First-principles data

| Compound | Space group | Theory | E$_{f}$ [eV atom⁻¹] |
|---|---|---|---|
| LiPt$_{2}$Zn | P4/mmm, no. 123 | r²SCAN | -0.6 |
| CsCuO | Cmcm | r²SCAN+rVV10 | -1.1 |